Calculations on Nb on La's site in amorphous La2O3 with hybrid DFT (HSE06) (remark: this method failed its lab check; a learned potential made the glass) yield a standard deviation over sites of the transition level above valence band (+2/+1) of 0.20 eV, a standard deviation over sites of the transition level above valence band (+1/0) of 0.32 eV, a standard deviation over sites of the transition level above valence band (0/-1) of 0.26 eV, a standard deviation over sites of the transition level above valence band (+2/0) of 0.19 eV and a standard deviation over sites of the transition level above valence band (+1/-1) of 0.17 eV.

With hybrid DFT (HSE06), we obtain for v_O in a-Si33.33O66.67 (at.%) (remark: this method failed its lab check; a learned potential made the glass; HSE06 spreads holes too much in silica) a standard deviation over sites of the transition level above valence band (+2/+1) of 0.58 eV, a standard deviation over sites of the transition level above valence band (+1/0) of 0.52 eV, a standard deviation over sites of the transition level above valence band (-1/-2) of 0.61 eV, a standard deviation over sites of the transition level above valence band (+2/0) of 0.49 eV and a standard deviation over sites of the transition level above valence band (0/-2) of 0.28 eV.